With DFT (PBEsol), we obtain for the molybdenum–vacancy pair moving on the iridium sublattice in face-centered cubic Ir (path: the lowest for long-range travel) a migration barrier of 2.98 eV. With B3LYP-D4/C-PCM, we obtain for the reaction intermediate for cleavage of the Ga–O bond in Ga(OH)F(H2O)-OGa(OH)2(H2O) (Ga2O3 cluster model) by HF in aqueous solution (3 further explicit waters, etchant at 1 mol/L, a path on which the metal first binds the new group; at this point: with the bond whole and a new group other than water on the metal) a Ga-O distance (bond to the leaving group) of 2.001 Å.